Simulation summary

aqueous cleavage of the Si-O bond of Si(OH)2-O in the ring Si(OH)2O(SiH2O)4 (a cluster model of SiO2) by HO2⁻ (keeping its O-O bond), 3 additional explicit H₂O, etchant at 1 mol L⁻¹, associative reaction path
functional: PBE0-D3(BJ)/SMD//B3LYP-D4
remark: this method missed its lab check; the change with temperature is unreliable
log10 of the reaction rate per bond in 1/s from the Eyring equation at 80 °C with 1 M etchant: 3.9

reaction C2* → 2 C* on Al/Cu-terminated η2-CuAl(001) (axes b < c < a)
functional: RPBE//rev-vdW-DF2
remark: not checked against measurements
energy of reaction with all species adsorbed separately: 0.71 eV

one Zr atom on free-standing monolayer 1T-TiS2 with one S vacancy in the upper face
functional: HSE06+rVV10 on r2SCAN+rVV10 geometries
remark: the same calculation in r2SCAN+rVV10 missed its lab check; the atom pulls one of the sheet's from its place
transition-state energy for penetration relative to the free atom: -5.09 eV
energy at the through-sheet saddle point with respect to an adatom on the defect-free sheet: 1.08 eV

dissociation of adsorbed SiI₃CH₃ into adsorbed SiI₂CH₃ and I on Si/Ti-terminated C54 TiSi₂(131) (a < b < c setting)
functional: optB88-vdW//rev-vdW-DF2
remark: the same calculation in rev-vdW-DF2 missed its lab check; an adsorbate has partly split; it probably has a faster way to split; further bonds break past the saddle
intrinsic activation energy of the surface step, from the adsorbed reactant: 0.00 eV

beta-Ga2O3 (C2/m), Sr on Ga's site, octahedral Ga site, charge -1, no free-carrier scattering, 1e20 defects/cm³, averaged over directions
functional: HSE06 (partly with r2SCAN force constants) + T-matrix and Boltzmann transport
remark: the same calculation in r2SCAN missed its lab check on dopants that give free carriers
κL (300 K, defect mass perturbation only): 16.1 W/m-K

Ge, Se(Ge) defect, ground-state structure at each charge state q
functional: HSE06 hybrid DFT
principal value of the isotropic elastic dipole tensor, P, for q = 0 (positive = expansive): 6.6 eV

monoclinic ZrO₂, nearest-neighbor F(O)–F(O) pair, charge +1, spin 1/2, on the O site with 3 Zr at a mean 2.09 Å and the O site with 3 Zr at a mean 2.09 Å, about C1 symmetry, nucleus: O with 4 Zr at 2.13 to 2.30 Å, 2.13 Å from the atom with the most spin
functional: r2SCAN on HSE06 geometries
¹⁷O quadrupole coupling constant: 0.51 MHz
N↑ − N↓ in the atom's Voronoi cell: 0.074 electrons

monolayer MgCl₂ on monolayer PtS₂ in antiparallel AbC BaC stacking, stacking order: bottom → top, anions: uppercase, in-plane lattices: strained to match
functional: DFT-LDA
remark: not checked against measurements
stacking energy with respect to AbC AcB: 1.55 meV per unit cell
interlayer separation measured between the facing planes of atoms: 2.978 Å
electrostatic potential of the top vacuum region relative to the bottom one: 172.1 mV
interlayer shear mode of rigid layers: 18.6 cm^-1
rigid-layer breathing mode frequency: 37.1 cm^-1

reaction Ru(cymene)(tmm)* → Ru(cyclo[C(CH(CH3)2)CHCHC(CH2)CHCH])(tmm)* + H* on Ru(0001) precovered with 5.0 O per nm², 1.59 nm² cell, cymene: p-cymene, tmm: trimethylenemethane
functional: RPBE//rev-vdW-DF2
remark: any barrier to entering the layer is left out
ETS − E(gas-phase reactant): 1.96 eV

amorphous HfO2 with 6.7 OH per nm², band of the Hf-Cl stretch of Cl bonded to Hf (the lower in wavenumber of 2 such; one mode per cell) at the reacting site after the step O-HfCl3* + H2O → O-HfCl2(OH)* + HCl (earlier: HfCl4 binds at O-H and loses Cl as HCl), 1.2 nm² cell
functional: DFT (PBEsol)
remark: one small patch, and a learned potential made the glass; the product may have lower forms
mean bond distance of the stretching bonds: 2.429 Å

the reaction Ir(CH2CHCH2)3* + O* → Ir(CH2CHCH2)2(CH2CCH2)* + OH* on Ir(211) precovered with 7.7 O per nm², 1.82 nm² cell
functional: RPBE//rev-vdW-DF2
remark: the surface itself rearranges; the layer rearranges into a higher form than its reference, and a lower one may exist
Ea relative to separately adsorbed reactants: 2.92 eV

pristine Cu(111), O atom (bonded to 3 Cu of the surface) of the adsorbed product of the step MoO2Cl2 → MoOCl2* + O*, surface coverage 1.14 nm⁻²
functional: r2SCAN ΔSCF on r2SCAN+rVV10 geometries
remark: not checked against measurements; not fully relaxed in its magnetic state; the product may have lower forms
O 1s binding energy shift relative to O bonded to Mo in gas-phase MoO₂Cl₂ (work function of the adsorbate-free surface added): -4.83 eV
O 1s BE shift, initial-state part (adsorbate-free surface WF added, reference: O bonded to Mo in gas-phase MoO₂Cl₂): -1.47 eV
electronic relaxation part of the work-function-corrected oxygen 1s XPS shift vs. O attached to Mo in MoO₂Cl₂ vapour (Φ of the adsorbate-free surface added): -3.36 eV

layered hexagonal phase of GaN containing zinc at 16.7% and titanium at 16.7% of the cation sites, constrained to stay flat, pinned to the wurtzite polymorph's (0001) surface mesh, biaxial in-plane strain of +2%, cation disorder from a single Ga₃₂Zn₈Ti₈N₄₈ SQS
functional: HSE06 on r2SCAN+rVV10 geometries
remark: not checked against measurements
energy of the highest occupied state measured from the wurtzite film's, with the anions as the common reference: 0.27 eV
anion-aligned CBM shift from the wurtzite film: -0.15 eV

polar orthorhombic (Pca21) HfO2 with Al on 3.12% of the cation sites, Y on 3.12% of the cation sites and compensating vacancies on 1.56% of the O sites, stress-free, one quasi-random Hf30AlYO63 cell, single domain, axis 1 the long one and 3 along the polarization as counted from fluorite
functional: HSE06 hybrid DFT
remark: not checked against measurements
C11: 324 GPa
C22: 402 GPa
C33: 401 GPa
C23: 129 GPa
C13: 90 GPa
C12: 127 GPa

Si₃N₄(0001) (β phase, NH₂: 6.0 nm⁻², NH: 6.0 nm⁻²), C atom (in a molecule with no bond to the surface; bonded to O and 3 C; C-O 1.42 Å, C-C 1.53 Å) of intact adsorbed Hf(OtBu)4, surface coverage 0.67 nm⁻²
functional: HSE06 ΔSCF on r2SCAN+rVV10 geometries
remark: not checked against measurements
core-level C 1s binding-energy shift (relative to C bonded to O and 3 C in gaseous Hf(OtBu)4): -0.08 eV

ZnInGaO₄ (R3m, #160), Ba(In) defect, single-mode RTA at T = 300 K, ordered approximant, net defect charge -1 e, 1×10²⁶ defects/m³, e-ph scattering omitted
functional: r2SCAN + T-matrix and Boltzmann transport
remark: this method missed its lab check on dopants that give free carriers; the defect's scattering is probably a little low; the real, disordered material conducts heat much less well
phonon frequency at 50% cumulative lattice thermal conductivity: 1.7 THz
phonon mean-free-path threshold below which 50% of heat conduction occurs: 170 nm

GaAs(110) surface without adsorbates, reaction Mg (adatom) + Ga (top layer) → Mg (top layer) + Ga (adatom) (incorporation of an adatom), slab model with a 1.35 nm² lateral cell
functional: ωB97M-V//r2SCAN+rVV10
remark: not checked against measurements
incorporation energy ΔE (exothermic negative): -0.46 eV

wurtzite GaN with Fe on 8.33% of the cation sites, stress-free, one quasi-random Ga44Fe4N48 cell, lowest unconstrained path found for polarization reversal in 48 formula units
functional: r2SCAN+rVV10
remark: not checked against measurements
switching barrier Eb: 120.1 meV per formula unit

gaseous Si(NH2)(NMe2)2, name: amidobis(dimethylamido)silicon
functional: binary-encounter-Bethe (BEB) theory on G0W0 levels//ωB97X-D3(BJ)
remark: not checked against measurements
electron-impact ionisation rate coefficient for Maxwellian electrons at kT = 2 eV: 1.3e-15 m³/s
electron-impact ionisation rate coefficient for Maxwellian electrons at kT = 3 eV: 7.3e-15 m³/s
electron-impact ionisation rate coefficient for Maxwellian electrons at kT = 5 eV: 3.8e-14 m³/s
electron-impact ionisation rate coefficient for Maxwellian electrons at kT = 10 eV: 1.8e-13 m³/s

V_O carrying 2 extra F atoms near the SiO₂ interface with the polar faces of Al₀.₂₅Ga₀.₇₅N, interface 1, a-SiO₂ on the metal face of Al₀.₂₅Ga₀.₇₅N(0001), 1.0 Å into the SiO₂
functional: r2SCAN meta-GGA
remark: one site in one model; includes a wider rearrangement of the stack; not checked against measurements
binding energy (positive if bound) relative to 2 separate atoms of interstitial F 4.1 Å into the amorphous SiO2 (Fermi level at the VBM of Al0.25Ga0.75N): 3.93 eV
binding energy (positive if bound) relative to 2 separate atoms of interstitial F 4.1 Å into the amorphous SiO2 (Fermi level at mid-gap of Al0.25Ga0.75N): 4.92 eV

C-for-Si substitution in the near-interface region of the SiO₂/4H-SiC(112̄0) stack, 0.9 Å into the 4H-SiC from interface 1, at a site bonded to 3 C + 1 O, Fermi level at the VBM of 4H-SiC, against graphite and Si
functional: HISS
remark: one site in one model; not checked against measurements
defect formation energy in charge state +2: 4.76 eV
defect formation energy in charge state +1: 4.47 eV
defect formation energy in charge state 0: 4.54 eV
defect formation energy in charge state -1: 8.02 eV
defect formation energy in charge state -2: 11.95 eV

Si-N bond breaking by HF(aq) plus H₃O⁺(aq) in SiCN modeled as a Si(NH₂)₃-N(CH₃)SiH₃ cluster, 3 extra explicit H2O, [preassociated etchant] = 1 M, associative mechanism
functional: r2SCAN-D4/SMD//B3LYP-D4
remark: this method missed its lab check
Gibbs energy of the Si–F bond-forming transition state TS4 referenced to infinitely separated reactants at 25 °C: -80.3 kJ mol⁻¹
free energy of the adduct INT4 relative to the isolated reactants at 25 °C: -153.7 kJ mol⁻¹
Gibbs free energy of TS6 relative to the free reactants at 25 °C (H transfer): -127.7 kJ mol⁻¹
free energy of the sixth intermediate, an adduct, with respect to the isolated reactants at 25 °C: -129.9 kJ mol⁻¹
Gibbs free energy of the Si–N-cleavage TS7 relative to the free reactants at 25 °C: -110.9 kJ mol⁻¹

4H-SiC (P63mc), Mg on Si's site next to O on C's site, 4H polytype, charge -1, Cs symmetry, local vibrational mode: the only one, in a phonon gap
functional: RPBE at r2SCAN's lattice
remark: its lab check passed, but had no case like this
harmonic wavenumber: 621 cm^-1

bare GaN(10-10), Ru atom (bonded to 9 C, and to Ga of the surface) of intact adsorbed RuCp2, coverage 1.01 per nm²
functional: HSE06 ΔSCF on r2SCAN+rVV10 geometries
remark: not checked against measurements; partly dissociated, with a bond stretched by over 18%; less sure for a transition metal in a compound
core-level Ru 3d5/2 binding-energy shift (relative to Ru bonded to 10 C in gaseous RuCp2): -0.45 eV

α-Al₂O₃ (R3̄c, #167), Taᵢ defect, spin state with total moment 1 μB for defect charge +4 and 0 μB for defect charge +3
functional: HISS
remark: the same atoms are lower as another defect; a lower electronic state was found; an unsure charge correction; one vibration describes it poorly; such values missed their lab check
Huang–Rhys S of the final charge state +4 after a vertical transition at the geometry of charge state +3: 35
effective phonon energy ħΩ in charge state +4, along the +4/+3 configuration coordinate: 37 meV
Huang–Rhys S of the final charge state +3 after a vertical transition at the geometry of charge state +4: 45
effective phonon energy ħΩ in charge state +3, along the +4/+3 configuration coordinate: 54 meV
0 K emission peak width (FWHM) for capture of a CBM electron by the +4 charge state: 0.58 eV
emission bandwidth at 0 K for hole capture by a center of charge +3: 0.61 eV

AlAs (F-43m) at a substitutional Zn doping level of 6.8×10²⁰ cm⁻³ (Al-site dopant fraction x = 3.12%), periodically repeated neutral dopants, lattice constants fixed at the undoped r2SCAN values, no SOC
functional: HSE06 on r2SCAN geometries
remark: this method missed its lab check
optical effective mass of the valence-band holes: 0.528 m₀
unscreened free-carrier plasma energy: 1.33 eV

CH₂NH₂ on the θ-CuAl₂(101) surface terminated by Al and Cu
functional: rev-vdW-DF2
q_Bader(ads): -0.78 e
ΔΦ_ads at an area of 1.41 nm² per adsorbate: -0.51 eV
largest harmonic frequency of the adsorbed species: 3341 cm^-1

OSG network (SiCOH) of composition Si₂₂C₂₂O₃₃H₆₆ with as many CH3 groups as silicon atoms, reaction Si-CH3 + HBr → Si-Br + CH4 of one molecule with one Si-CH3 bond, scission of one 1.85 Å bond chosen for its low-energy product, with 2 O and 2 C around the attacked silicon and 3 H and 1 Si around the leaving carbon, whose other bonds lie 111°, 111° and 112° from it
functional: PBE0-D3(BJ) on r2SCAN+rVV10 geometries
remark: not checked against measurements; the glass is a bond-switching model
reactant complex energy with respect to the isolated molecule and the empty glass: -0.34 eV

clean Si(001)-2×1, band of the bend of SiH bonded to C and two Si (mixed with the antisymmetric Si-C stretch of C bonded to four Si; skeletal bend at C bonded to four Si; the lower in wavenumber of 2 such; one mode per cell) at the reacting site after the step SiH2Cl2(g) → SiHCl2* + H* (at the two atoms of one dimer (bare Si and bare C)), 2.4 nm² cell
functional: r2SCAN+rVV10
remark: the product may have lower forms; less sure, as it couples to atoms that were held
harmonic wavenumber: 601 cm^-1
harmonic frequency of the deuterated isotopologue (D replacing H): 453 cm^-1

gaseous Se(CF3)Cl, name: chloro(trifluoromethyl)selenium
functional: G0W0@ωB97X-D3(BJ)//ωB97X-D3(BJ)
remark: not checked against measurements
binding energy of occupied level 10 counted down from the HOMO, degenerate levels counted once: 20.8 eV
binding energy of occupied level 11 counted down from the HOMO, degenerate levels counted once: 22.6 eV
binding energy of occupied level 12 counted down from the HOMO, degenerate levels counted once: 24.2 eV
binding energy of occupied level 13 counted down from the HOMO, degenerate levels counted once: 26.8 eV
binding energy of occupied level 14 counted down from the HOMO, degenerate levels counted once: 38.6 eV

uncovered (111) face of In₂O₃ in its bixbyite form, F atom (bonded to 3 In of the surface) of reacted WF6 (split into F5W (on In and O) and F (on In)), surface coverage 0.56 nm⁻²
functional: HSE06 ΔSCF on r2SCAN+rVV10 geometries
remark: its lab check passed, but had no case like this; other products may be lower
F 1s BE (vs. E_vac of the adsorbate-free surface, one-point calibration to experiment): 689.51 eV

O diffusion into the Si/Ti-terminated Ti₅Si₃(0001) surface, starting at the energetically preferred surface site and ending at the preferred site in the first 2.15 Å below the surface, 2.1 O atoms/nm²
functional: RPBE + harmonic transition-state theory on rescaled rev-vdW-DF2 geometries and vibrations
remark: not checked against measurements
log10 k (k in s⁻¹) at 200 °C: -0.6
log10 k (k in s⁻¹) at 300 °C: 1.8
log10 k (k in s⁻¹) at 400 °C: 3.4